Simulation summary

HSE06 gives monoclinic NaBiNiWO<sub>6</sub> [P2<sub>1</sub>, no. 4] a theoretical VBM–CBM gap of 3.7 eV.